{"formula": "W5As4 (110) surface", "sg": "I4/m", "case": "13.6 Å slab", "xc": "r2SCAN", "electron work function [eV]": 4.14}
{"formula": "Al2Ga3BAs6", "sg": "P3m1", "case": "neutral gallium-on-arsenic antisite (site 5 of 6), 48-site supercell, all Δμ = 0 relative to the elemental phases", "xc": "vdW-DF2", "remark": "doubtful", "E_f [eV]": 1.07}